First-principles data

near-interfacial oxygen vacancy in the SiO₂/Si(111) system, 2-coordinated site (all Si) in amorphous SiO₂, 2.2 Å away from interface 2 by HSE06 (remark: one site in one model; the carrier is trapped on other atoms nearby; its rebonding leaves an atom further out short of a bond) → largest Hirshfeld atomic magnetic moment, on Si, in charge state +1 0.54 μ_B